Computed values

evGW@r2SCAN run on AlGaBP3 in Cm, monoclinic, fixed GaAlBAs3 cell finished: calculated band gap = 2.01 eV
HSE06 run on Fe2HfGe in Fm-3m, cubic finished: calculated band gap = 1.73 eV
HSE06 run on LaSn in Cmcm, +3% shear strain between [100] and [010] finished: calculated band gap = 0.00 eV
vdW-DF2 run on Sc2Rh6B in Fm-3m finished: calculated band gap = 0.00 eV
r2SCAN run on Ta2FeTeS5 in Cm, monoclinic finished: calculated band gap = 0.00 eV
HSEsol run on AuSr2LiO4 in P4/mmm, tetragonal, under biaxial strain of -1% in the (001) plane finished: calculated band gap = 2.82 eV
rVV10 run on ordered Zr0.25Ti0.75Te2 in R-3m, rhombohedral finished: calculated band gap = 0.00 eV
HISS run on ReSnTeS2Se in Cm, +3% biaxial strain in the (010) plane, other dimensions held finished: calculated band gap = 0.00 eV
M05-2X run on GdCN2F in Cmcm, orthorhombic finished: calculated band gap = 6.66 eV
DD-r2SCANH run on AlN in Fmm2, orthorhombic finished: calculated band gap = 3.22 eV; vs experimental value: AlN (phase not stated): band gap = 6.28 eV (5 K, direct, optical absorption)
r2SCAN run on Ga2Ni4CdMg in Cmmm, orthorhombic finished: calculated band gap = 0.00 eV
PBEsol+U run on TaNiF6 in I4/mmm, tetragonal (remark: doubtful: this method may have relaxed the cell to another structure than the given one) finished: calculated band gap = 2.03 eV